Computed values

| crystal | case | method | remark | F$_{net}$ on the projectile [eV/Å] | r$_{NN}$(projectile–Pt) [Å] | projectile depth coordinate measured from the host's highest atom (positive into the solid) [Å] | projectile kinetic energy E$_k$ [eV] |
|---|---|---|---|---|---|---|---|
| clean (111) surface of platinum | one impact of a neutral 4 eV Xe atom, θ$_i$ = 45° from the normal, impact parameters b$_1$ = 0.88 Å and b$_2$ = 1.29 Å (both top-layer Pt), T$_s$ = 0 K, at F$_{max}$ on the projectile | r2SCAN molecular dynamics | one trajectory, not a mean | 7.1 | 2.29 | -1.99 | 1.65 |